Simulation summary

NH₂OH molecule in water, singlet, protonated at O on N; ligand, in any protonation state: hydroxylamine
functional: B3LYP-D4/C-PCM with no outer waters
highest ν_harm: 3778 1/cm

one boron atom incorporated on the scandium sublattice in the outermost plane of the scandium-terminated (010) face of ScSi, axes c < a < b, B relaxes off the site
functional: r2SCAN+rVV10 on rescaled rev-vdW-DF2 geometries
remark: the same calculation in rev-vdW-DF2 missed its lab check on pure metals; reference state: run without spin, though it may be magnetic
segregation energy ΔE_seg referenced to a like site 4.8 Å beneath the surface (negative values favour this site): -0.71 eV

rhombohedral AlF₃, interstitial C atom
functional: DFT (r2SCAN)
d_min(C–F), q = +2: 1.35 Å
d_min(C–F), q = +1: 1.23 Å
d_min(C–F), q = 0: 1.31 Å
d_min(C–F), q = -1: 1.42 Å
d_min(C–F), q = -2: 1.70 Å

clean (110) facet of W, reaction Hf(MeCp)2Me(OMe) → C14H19HfO* + H* (by C-H scission; Hf(MeCp)2Me(OMe) = methoxo(methyl)bis(methylcyclopentadienyl)hafnium), lateral cell area 1.13 nm², under 10 Pa of gas
functional: transition-state theory on optB88-vdW//r2SCAN+rVV10
remark: r2SCAN+rVV10 missed its lab check on sticking probabilities; crowded by its periodic images; with estimated vibrations
log10 of the rate constant of the reverse reaction in s⁻¹ at 250 °C: 4.5
log10 of the fraction of impinging molecules that react at 250 °C: 0.0